Computed values

[HISS] nitrogen incorporated in place of oxygen in an amorphous oxide of In, Ga and Zn in the atomic ratio 3:1:1, fourfold oxygen site, In–O bonds of 2.12, 2.24, 2.34 and 2.37 Å before substitution, εF at the CBM, ½N2 and ½O2 as references (remark: a learned potential made the glass; not checked against measurements, and a related check on crystals missed; one site in one model): formation energy at charge -1 = 3.91 eV